| crystal | symmetry | theory | CIELAB lightness | a* value | colour coordinate b* | chroma in the CIE L*a*b* colour space |
|---|---|---|---|---|---|---|
| tetragonal NbNi4Ge2 | P42/mnm | r²SCAN | 78 | 2 | 3 | 3 |